Calculations on SnW$_{3}$S$_{7}$Te in P3m1, trigonal with HSE06+D3(BJ) (remark: doubtful: it includes the strain energy of another functional's geometry) yield a formation energy of -0.59 eV/atom.
With vdW-DF-C09, we obtain for CaPtO$_{3}$ in P6$_{3}$/mmc, hexagonal (remark: doubtful: it includes the strain energy of another functional's geometry) a formation energy of -1.60 eV/atom.
With PET-OMat-S (machine-learned potential), we obtain for MoAl8 in I4/mmm a formation energy of -0.07 eV/atom.
With LDA, we obtain for NbMnCoPt in Pmmm a formation energy of -0.34 eV/atom.
With RPA@r2SCAN, we obtain for HfZrSeO$_{5}$ in Pm, monoclinic a formation energy of -2.49 eV/atom.
Calculations on InScSe2 in P4/mmm with r2SCAN yield a formation energy of -1.10 eV/atom.
With HSE06, we obtain for Ba$_{3}$Bi$_{2}$ in R$\bar{3}$c, rhombohedral (remark: doubtful: it includes the strain energy of another functional's geometry) a formation energy of -1.05 eV/atom.
Calculations on LaAg$_{3}$Sb$_{2}$ in P$\bar{3}$m1, trigonal with r2SCAN yield a formation energy of -0.50 eV/atom.
With PET-OMat-S (machine-learned potential), we obtain for TaAu$_{5}$ in P4/mmm, tetragonal a formation energy of -0.06 eV/atom.
Calculations on Ti$_{2}$FeIr$_{2}$PdZn$_{2}$ in P$\bar{4}$m2, tetragonal with TM (remark: doubtful: the cell isn't fully relaxed) yield a formation energy of -0.56 eV/atom.
With HSE06, we obtain for Co$_{6}$NiTa$_{2}$Si$_{2}$ in P3m1, trigonal (remark: doubtful: it includes the strain energy of another functional's geometry) a formation energy of 0.11 eV/atom.
With SOGGA, we obtain for Hf$_{3}$Ta$_{2}$WN$_{6}$ in P3m1, trigonal a formation energy of -1.40 eV/atom.